First-principles data

α-cristobalite SiO2(101) with 4.9 single silanols per nm², O atom (in H3O3Si; bonded to H and O; accepting an H bond from O, donating an H bond to O) of the adsorbed product of the step O-SiH3* + O3 → O-SiH2(OOOH)* (earlier: SiH3(NiPr2) binds at O-H and loses NiPr2 as HNiPr2), coverage 0.61 per nm² by HSE06 ΔSCF on r²SCAN+rVV10 geometries (remark: not checked against measurements; the product may have lower forms; less sure, as electrons probably drifted into a level that the hole pulls down) → core-level O 1s binding-energy shift (relative to O bonded to O in gaseous O3) -2.00 eV
hydroxylated (0001) surface of α-Al2O3 at a bridging OH coverage of 15.3 nm⁻², band of the O-H stretch of hydrogen-bonded OH bonded to two Al (the lower in wavenumber of 2 such; one mode per cell) at the reacting site after the step O-H* + Hf(OMe)4 → O-Hf(OMe)3* + MeOH, A_cell = 1.4 nm² by DFT (PBEsol) (remark: not checked against measurements; the product may have lower forms; rough, from few k-points) → infrared intensity (per cell, summed over both in-plane directions) 510 km/mol
periclase (magnesium monoxide), V_Mg, charge-state-specific ground-state geometry by HSEsol (remark: the supercell may bias an open shell's anisotropy; not checked against measurements) → slope of the formation energy with tensile biaxial strain in the (001) plane (charge -1, Fermi level at the valence band top, minimum over orientations) -56 meV/%, slope of the formation energy with tensile biaxial strain in the (001) plane (charge -1, Fermi level at the valence band top, maximum over orientations) -27 meV/%, slope of the formation energy with tensile strain under uniaxial stress along [110] (charge -1, Fermi level at the valence band top, minimum over orientations) -26 meV/%, slope of the formation energy with tensile strain under uniaxial stress along [110] (charge -1, Fermi level at the valence band top, maximum over orientations) -13 meV/%
hexagonal gallium mononitride, Ni_Ga, total magnetic moment 3 μB for q = 0 and 2 μB for q = -1 by DFT (r2SCAN) (remark: from an extrapolated curve; such barriers missed their lab check, and real ones can be far lower) → classical capture barrier from the configuration-coordinate curves (electron capture at charge 0) 0.09 eV
HCOOH adsorbed on amorphous Si3N4 with 4.3 NH2 and 4.3 NH per nm², coverage 0.86 per nm², intact by r²SCAN+rVV10 (remark: one small patch, and a learned potential made the glass; the surface is metastable, as it has a lower form) → shortest hydrogen bond (O-H···N, from the adsorbate's H to the acceptor) 1.51 Å, largest change in O-H bond length on adsorption 0.094 Å, largest change in C-O bond length on adsorption -0.038 Å, largest change in C-H bond length on adsorption 0.011 Å
amorphous InGaZnO4 cooled from the melt at 270 K/ps, O atom (bonded to 1 In, 1 Ga and 1 Zn; 3.77 Å from the defect) at an O vacancy holding one H (charge -1; as H on metal; the missing O was bonded to 2 In and 1 Zn; nearest metals In at 1.9 Å, In at 2.0 Å, In at 2.6 Å, Ga at 3.2 Å and Ga at 3.3 Å) by HSE06 on r²SCAN geometries (remark: such values missed their lab check; a learned potential made the glass; metals trap two of the electrons, and in HSE06 such forms are almost never as stable as charge +1; includes a lasting rearrangement of the glass) → quadrupole coupling C_Q of ¹⁷O 5.13 MHz
reaction Si2HCl5(g) + e⁻ → SiCl3SiHCl⁻(g) + Cl(g), parent molecule: pentachlorodisilane by B2GP-PLYP-D3(BJ)//ωB97X-D3(BJ) (remark: not checked against measurements) → thermochemical threshold energy at 0 K 1.74 eV
the aqueous equilibrium [In(H2O)6]³⁺ + C2H4NO2⁻ ⇌ [In(C2H4NO2)(H2O)4]²⁺ + 2 H2O, ligand, in any protonation state: glycinate by PBE0-D3(BJ)/SMD//B3LYP-D4 with 12 explicit outer waters (remark: the same calculation in ωB97M-V/SMD missed its lab check; the method's mean absolute error on like measurements is 2.2 log units) → log10 of the binding constant at 25 °C 9.5
Cu (111), bare, tricarbonyl(2,3-dimethylbutadiene)ruthenium adsorbed on a full inhibitor layer of pyridine (bound by pyridine → C5H4N* + ½ H2; 4.7 per nm²), less one molecule per cell,, slab cell with a surface area of 1.48 nm² by r²SCAN+rVV10 (remark: not checked against measurements) → molecular adsorption energy (negative if bound) -0.92 eV
hydroxylated w-ZnO(0001) with a bridging OH coverage of 5.6 nm⁻², O atom (bonded to H and C, and to Zn of the surface; donating an H bond to O) of intact adsorbed acetic acid, surface concentration Γ = 0.92 nm⁻² by HSE06 ΔSCF on r²SCAN+rVV10 geometries (remark: the slab has an unscreened polarization field; the slab's own field lowers the top's lines by roughly 0.2 eV against the substrate's; at best metastable, as a reacted form is lower; a bond of the surface opens) → core-level O 1s binding energy (from the vacuum level of the adsorbate-free surface, calibrated to one measured line) 535.39 eV, core-level O 1s binding-energy shift (relative to the substrate's own line) 2.28 eV
dissociation of an isolated NiBr2 molecule into NiBr and Br⁻ upon capture of a free electron by PBE0-D3(BJ)//ωB97X-D3(BJ) (remark: not checked against measurements) → thermochemical threshold energy at 0 K 0.02 eV
gaseous H2S2⁺, doublet, cation of: disulfane by ωB97X-D3(BJ) → harmonic wavenumber (mode 1 of 6 in ascending order) 519 cm-1, harmonic wavenumber (mode 2 of 6 in ascending order) 652 cm-1, harmonic wavenumber (mode 3 of 6 in ascending order) 808 cm-1, harmonic wavenumber (mode 4 of 6 in ascending order) 1078 cm-1, harmonic wavenumber (mode 5 of 6 in ascending order) 2682 cm-1, harmonic wavenumber (mode 6 of 6 in ascending order) 2686 cm-1
polar o-ZrO2 with 3.12% of the cations replaced by Ca and 1.56% of the O sites left vacant as compensation, (111) film biaxially strained by -2%, one Zr31CaO63 SQS, P reversal in 32 f.u., lowest path found, path unconstrained by DFT (r2SCAN) (remark: not checked against measurements) → switching barrier 23.1 meV per formula unit
cubic wolfram (Im-3m), nitrogen interstitial at a screw dislocation with Burgers vector b = 1/2⟨111⟩, dislocation with b = 1/2⟨111⟩ lying along ⟨111⟩, defect–image distance 8.2 Å along the line by RPBE on PBEsol geometries (remark: the same calculation in r2SCAN missed its lab check) → binding energy to the dislocation (positive if they attract) 1.66 eV
amorphous In-Ga-Zn oxide (In:Ga:Zn = 2:1:1), Zn atom (bonded to 5 O at 1.97 to 2.19 Å), defect-free, quenched sample 7 by LAK on r²SCAN geometries (remark: such values missed their lab check; a learned potential made the glass) → quadrupole coupling C_Q of ⁶⁷Zn 21.9 MHz
splitting of Mo(OH)F4* into co-products MoF4* and OH* on the (110) face of molybdenum by RPBE//rev-vdW-DF2 → activation barrier from the adsorbed reactant 0.09 eV
diamond cubic Si (Fd-3m), Zn on Si's site next to interstitial F, charge 0, spin 1/2, about Cs symmetry, nucleus: Zn with 1 F at 2.07 Å and 3 Si at 2.32 to 2.51 Å, part of the defect, 2.51 Å from the atom with the most spin by DD-PBE0 on HSE06 geometries (remark: the isotropic part lacks core polarization) → isotropic ⁶⁷Zn hyperfine coupling a -20.8 MHz, axial ⁶⁷Zn hyperfine coupling b (A∥ = a + 2b) 10.5 MHz
aqueous Si(SiH3)3–Cl + F⁻ reaction (Si–Cl scission, cluster model of Si after halogen etching), extra explicit waters: 2, etchant: 1 M, mechanism: associative by LC-ωPBE-D3(BJ)/SMD//B3LYP-D4 (remark: this method missed its lab check) → Gibbs energy of the reactant complex relative to the separated reactants (25 °C) 30.4 kJ/mol, Gibbs energy of the intermediate relative to the separated reactants (adduct, 25 °C) -25.1 kJ/mol, Gibbs energy of the product complex relative to the separated reactants (25 °C) -39.2 kJ/mol
amorphous mixed oxide of indium, gallium and zinc in the atomic proportions 3:1:1, In atom (neighbours O at 2.04, 2.19, 2.20 and 2.26 Å; nearest metal Ga at 3.02 Å; 2.04 Å from the defect) at an O vacancy (charge +1; the missing O was bonded to 2 In and 1 Ga; nearest metals Ga at 1.8 Å, In at 2.0 Å, In at 2.9 Å, In at 3.3 Å and Zn at 3.3 Å) by LAK on r²SCAN geometries (remark: not checked against measurements; a learned potential made the glass; the isotropic part lacks core polarization; this form is never the stable one in HSE06) → isotropic ¹¹⁵In hyperfine coupling 1971 MHz, principal ¹¹⁵In hyperfine value (smallest in size) 1914 MHz, principal ¹¹⁵In hyperfine value (middle in size) 1916 MHz, principal ¹¹⁵In hyperfine value (largest in size) 2083 MHz
aminated m-HfO2(001) with 3.8 bridging NH2/nm² and 3.8 bridging OH/nm², surface N atom (bonded to H and 2 Hf, and to Si of the adsorbate; level with the adsorbate-free surface's top heavy atom) beside the adsorbed product of the step N-H* + SiMe3(NMe2) → N-SiMe3* + HNMe2, surface concentration Γ = 0.95 nm⁻² by PBEsol ΔSCF on r²SCAN+rVV10 geometries (remark: its lab check passed, but had no case like this; the surface is metastable, as it has a lower form; the product may have lower forms) → core-level N 1s binding energy (from the vacuum level of the adsorbate-free surface, calibrated to one measured line) 401.42 eV
elementary step CH3CHCHC* + * → CH2CHCHC* + H* on Rh(111) by RPBE//rev-vdW-DF2 (remark: not checked against measurements) → reaction energy (each species adsorbed separately) -0.14 eV
Ga2O3(010) (β phase, bare surface), ligand transfer O* + SiF4 → O-SiF3* + F*, which hands F to a top Ga atom (originally bonded to 3 O), A = 1.37 nm² per surface cell by transition-state theory on RPBE//r²SCAN+rVV10 (remark: not checked against measurements; a higher saddle may lie on the way; the saddle covers only a later part of the step; the surface is metastable, as it has a lower form) → log10 of the rate constant of crossing the barrier in s⁻¹ (from the adsorbed state, 150 °C) 12.0
bare Ru(0001), reaction TiBr4 → TiBr3* + Br*, 1.01 nm² cell, gas at 10 Pa by transition-state theory on optB88-vdW//r²SCAN+rVV10 (remark: r2SCAN+rVV10 missed its lab check on sticking probabilities; a higher saddle may lie on the way; other bonds change too; the adsorbed molecule has a nearly broken bond) → Arrhenius activation energy of the reaction from the adsorbed state (250 °C) 0.05 eV, log10 of the rate constant of the reaction from the adsorbed state in s⁻¹ (250 °C) 12.1, log10 of the forward rate per site in s⁻¹, ignoring the reverse reaction (250 °C) 4.1
H-covered AlN(0001), neutral In atom on Al's site, H on three top atoms in four, 1.00 nm² cell by r²SCAN+rVV10 (remark: includes a rearrangement of the surface; its k-points omit Γ, so the gap may be too wide) → highest occupied level of the slab (with In in the top atomic layer (a covered site), relative to vacuum) -7.99 eV, lowest unoccupied level of the slab (with In in the top atomic layer (a covered site), relative to vacuum) -3.90 eV, highest occupied level of the slab (with In in the top atomic layer (a threefold site), relative to vacuum) -8.00 eV, lowest unoccupied level of the slab (with In in the top atomic layer (a threefold site), relative to vacuum) -5.52 eV